First-principles data

CsRb₂Ge₂Cl₇ [C2/m] | r2SCAN+rVV10 shifted to the HSE06 gap | long-wavelength refractive index: 1.97 | electronic dielectric constant: 3.88 | refractive index n (λ = 589 nm): 2.14 | optical anisotropy Δn in the long-wavelength limit: 0.065 | birefringence at 589 nm: 0.184 | optical absorption edge at 1 μm⁻¹ (direct transitions only): 2.39 eV
GaCl₄ [C2/m] | r2SCAN+rVV10 shifted to the HSE06 gap | long-wavelength refractive index: 1.72 | electronic dielectric constant: 2.95 | refractive index n (λ = 589 nm): 1.74 | optical anisotropy Δn in the long-wavelength limit: 0.211 | birefringence at 589 nm: 0.233 | Abbe number V_d: 37